Calculated properties

crystal & space group & functional & result \\
\hline
CoCuGa₂Rh₄ & #123 & r2SCAN & field gradient Vzz (Cu) 0.41 ×10²¹ V/m²; field gradient's asymmetry (Cu) 0.00; quadrupole coupling size (Cu) 2.16 MHz; highest NQR line (Cu) 1.08 MHz \\
La₉ScSn₂ & #123 & r2SCAN & states at Fermi level with spin-orbit coupling 1.09 per eV per atom \\